Calculated properties

HSE12 gives YNb2Ru3 (space group P4/mmm, No. 123) a calculated Eg of 0.00 eV.